second transition structure along the aqueous reaction pathway for water-induced Ge–Si scission in SiGe modeled as a Ge(OH)3-SiH3 cluster, 3 further explicit waters, in pure water, associative path; at this point: Ge-Si breaks
functional: B3LYP-D4/C-PCM
Ge-Si distance (bond to the leaving group): 3.585 Å
magnitude of the imaginary frequency: 77 cm-1

TS2 (Ge(SiH3)(OH)2-SiH3 + HF, Ge–Si cleavage, SiGe cluster model, aq.), 3 further explicit waters, etchant at 1 mol/L, associative path; at this point: Ge-Si breaks
functional: B3LYP-D4/C-PCM
Ge-Si distance (bond to the leaving group): 3.640 Å
magnitude of the imaginary frequency: 52 cm-1

the fifth transition state in the aqueous oxidation of the Ge-Si bond of Ge(OH)3-SiH3 (a cluster model of SiGe) by H2O2, 3 further explicit waters, etchant at 1 mol/L, multistep oxidation; at this point: Ge-O forms, O-O breaks and H transfer
functional: B3LYP-D4/C-PCM
Ge-Si distance (bond to the leaving group): 4.877 Å
magnitude of the imaginary frequency: 466 cm-1
Ge-O distance (forming bond): 2.138 Å
angle between the forming bond and the bond to the leaving group: 104 degrees

third transition state in the aqueous oxidation of the Ge-Si bond of Ge(SiH3)(OH)2-SiH3 (a cluster model of SiGe) by H2O2 with NH3, 3 further explicit waters, etchant at 1 mol/L, its parts already together, multistep oxidation; at this point: Ge-O forms, Si-O forms and O-O breaks
functional: B3LYP-D4/C-PCM
Ge-Si distance (bond to the leaving group): 3.569 Å
magnitude of the imaginary frequency: 438 cm-1
Ge-O distance (forming bond): 2.749 Å
angle between the forming bond and the bond to the leaving group: 28 degrees

the second transition state in the aqueous oxidation of the Ge-Si bond of GeH2(SiH3)-SiH3 (a cluster model of SiGe) by HO2⁻, 3 further explicit waters, etchant at 1 mol/L, multistep oxidation; at this point: Ge-O forms, Ge-Si breaks and O-O breaks
functional: B3LYP-D4/C-PCM
Ge-Si distance (bond to the leaving group): 2.594 Å
magnitude of the imaginary frequency: 388 cm-1
Ge-O distance (forming bond): 2.680 Å
angle between the forming bond and the bond to the leaving group: 39 degrees

the third transition state in the aqueous cleavage of the Ge-Si bond of GeH2(OH)-SiH3 (a cluster model of SiGe) by OH⁻, 3 further explicit waters, etchant at 1 mol/L, associative path; at this point: H transfer
functional: B3LYP-D4/C-PCM
Ge-Si distance (bond to the leaving group): 4.108 Å
magnitude of the imaginary frequency: 1280 cm-1

first transition state in the aqueous oxidation of the Ge-Si bond of Ge(GeH3)(SiH3)(OH)-SiH3 (a cluster model of SiGe) by peracetic acid, 3 further explicit waters, etchant at 1 mol/L, multistep oxidation; at this point: Si-O forms
functional: B3LYP-D4/C-PCM
Ge-Si distance (bond to the leaving group): 2.398 Å
magnitude of the imaginary frequency: 55 cm-1

the third intermediate in the aqueous oxidation of the Ge-Si bond of Ge(OH)2F-SiH3 (a cluster model of SiGe) by HO2⁻, 3 further explicit waters, etchant at 1 mol/L, multistep oxidation; at this point: with the bond broken and nothing in its place
functional: B3LYP-D4/C-PCM
Ge-Si distance (bond to the leaving group): 5.076 Å

the transition state in the aqueous oxidation of the Ge-Si bond of GeH2(SiH3)-SiH3 (a cluster model of SiGe) by peracetic acid, 3 further explicit waters, etchant at 1 mol/L, one-step oxidation; at this point: Ge-O forms, Si-O forms, Ge-Si breaks, O-O breaks and 2 H transfers
functional: B3LYP-D4/C-PCM
Ge-Si distance (bond to the leaving group): 2.492 Å
magnitude of the imaginary frequency: 481 cm-1
Ge-O distance (forming bond): 2.661 Å
angle between the forming bond and the bond to the leaving group: 41 degrees

1st TS for Ge-Si cleavage with HF2⁻(aq) as the etching species and the GeH(SiH3)F-SiH3 cluster standing in for SiGe, 3 further explicit waters, etchant at 1 mol/L, associative path; at this point: Ge-F forms
functional: B3LYP-D4/C-PCM
Ge-Si distance (bond to the leaving group): 2.395 Å
magnitude of the imaginary frequency: 74 cm-1
Ge-F distance (forming bond): 3.218 Å
angle between the forming bond and the bond to the leaving group: 64 degrees

first intermediate species in the mechanism by which HF2⁻ splits the Ge–Si linkage of Ge(SiH3)(OH)2–SiH3 (a molecular cluster model of SiGe) in water, no further explicit waters, etchant at 1 mol/L, associative path; at this point: adduct
functional: B3LYP-D4/C-PCM
Ge-Si distance (bond to the leaving group): 2.395 Å
Ge-F distance (new bond): 1.995 Å
angle between the new bond and the bond to the leaving group: 87 degrees

the second intermediate in the aqueous oxidation of the Ge-Si bond of Ge(OH)3-SiH3 (a cluster model of SiGe) by peracetic acid, 3 further explicit waters, etchant at 1 mol/L, multistep oxidation; at this point: with the bond whole
functional: B3LYP-D4/C-PCM
Ge-Si distance (bond to the leaving group): 2.457 Å